Calculated properties

| formula | space group | system | method | remark | result | measured |
|---|---|---|---|---|---|---|
| N$_{7}$O$_{2}$Zr$_{8}$ | P$\bar{3}$m1, #164 | (0001) surface plane | r²SCAN | - | surface energy 0.1 J m⁻² | - |
| Co$_{2}$ZnGa$_{4}$Ge (cobalt zinc gallium germanide) | Cmm2, #35 | - | r2SCAN+rVV10 | - | V/N 15 Å³ per atom | - |
| C$_{2}$OTi$_{6}$ | P4$_{2}$/mnm, #136 | (210) surface plane | r²SCAN | - | surface energy 2.4 J m⁻² | - |
| Cu2Ni2VW3O16 | P1 | - | r²SCAN | - | V/N 10 Å³ per atom | - |
| Ba$_{8}$Zr$_{3}$Ta$_{4}$O$_{24}$ (barium zirconium tantalum oxide) | P$\bar{3}$m1, #164 | - | r²SCAN | - | density 7.25 g/cm3; formation energy with respect to competing phases -4 meV per atom; cohesive energy E$_{c}$ 6.85 eV atom⁻¹ | - |
| MgO$_{11}$P$_{4}$ | P$\bar{1}$, #2 | - | HSE | - | calculated minimum direct band gap 7.43 eV | - |
| Ir$_{6}$Sn$_{5}$B$_{2}$ (iridium tin boride) | P$\bar{6}$2m, #189 | - | r²SCAN | - | formation energy -0.3 eV atom⁻¹ | - |
| Li2MgGeSe4 | Pmn21 | (010) surface | r2SCAN+rVV10 | - | ionization potential 5.9 eV | - |
| ordered Cs$_{0.5}$K$_{0.5}$Sc$_{4}$Zr$_{3}$N$_{8}$ | P2/m, #10 | - | r²SCAN | - | modulus of rigidity 110 GPa; Young's modulus 274 GPa | - |
| KPt8Si8 | P422 | - | r²SCAN | - | compression modulus 136 GPa | - |
| ZnAl2Se4 | I-4 | - | r2SCAN+rVV10 | - | density 4.35 g/cm3; formation energy with respect to competing phases -28 meV per atom; cohesive energy E$_{c}$ 3.83 eV atom⁻¹ | density = 4.37 g/cm³ (direct experimental density, not x-ray) |
| Li$_{5}$Mo$_{7}$N$_{12}$ (lithium molybdenum nitride) | C2/m, #12 | - | r²SCAN | - | V/N 9 Å³ per atom | - |
| CsHf$_{6}$Zr$_{3}$N$_{12}$ (cesium hafnium zirconium nitride) | C2/m, #12 | - | r²SCAN | - | elongation of the Wulff shape 1; flatness of the equilibrium crystal habit 6.02; dominant facet family's share of the equilibrium crystal shape (ECS) area 73 %; Wulff-averaged surface energy 0.56 J m⁻² | - |
| Sc-Zr-Ni compound ScZrNi | P4/mbm, #127 | - | r²SCAN | the magnetic order is undecided | magnetic moment per atom 0.3 μB/atom | - |
| Ti$_{3}$Cr$_{2}$Ge$_{3}$ (titanium chromium germanide) | P6$_{3}$/mcm, #193 | - | r²SCAN | - | largest atomic magnetic moment 2.58 μ_B; saturation magnetisation μ_0M_s 0.00 T; magnitude of the spin polarization at the Fermi level 0.00 %; energy by which FM order is favored over the best competing order -210 meV per magnetic atom | - |
| BaCu3Si4O12 | C2/m | - | r2SCAN+U | - | density 4.47 g/cm3; formation energy with respect to competing phases 121 meV per atom | - |
| Ag$_{2}$Pt$_{2}$Ti$_{2}$O$_{9}$ (silver platinum titanium oxide) | P$\bar{3}$c1, #165 | - | r²SCAN | - | modulus of rigidity 23 GPa; Young's modulus 65 GPa | - |
| N$_{3}$NaSiTi$_{4}$ | Cmcm, #63 | (010) surface plane | r²SCAN | - | work function φ 1.8 eV | - |
| GeO$_{32}$Zr$_{15}$ | P1, #1 | neutral missing oxygen atom | r²SCAN | - | ΔM$_{tot}$ per vacancy 0.00 μ_B | - |
| MgF$_{2}$ (magnesium fluoride) | Pnma, #62 | - | r2SCAN+rVV10 | - | Wulff-averaged surface energy 0.81 J m⁻²; dominant facet family's share of the equilibrium crystal shape (ECS) area 29 %; flatness of the equilibrium crystal habit 1.15; elongation of the Wulff shape 1.14; sphericity of the Wulff shape 0.94; formation energy at a particle size of 5 nm -3.735 eV atom⁻¹ | - |
| Mg$_{2}$HfSe$_{4}$ (magnesium hafnium selenide) | P4$_{1}$22, #91 | - | r2SCAN+rVV10 | - | density 5.26 g/cm3; formation energy with respect to competing phases 44 meV per atom; cohesive energy E$_{c}$ 4.48 eV atom⁻¹ | - |
| As$_{2}$O$_{8}$Sr$_{3}$ | R$\bar{3}$m, #166 | (0001) surface plane, atoms: as cut | r2SCAN+rVV10 | - | ionization potential (semilocal DFT) 3.94 eV; electron affinity χ from a semilocal functional -1.12 eV | - |
| ScNiAl | Imma | (301) surface, no spin | r²SCAN | - | work function φ 3.6 eV | - |
| Ba$_{9}$Sb$_{2}$Te$_{6}$ | P$\bar{3}$1m, #162 | - | r2SCAN+rVV10 | - | compression modulus 26 GPa | - |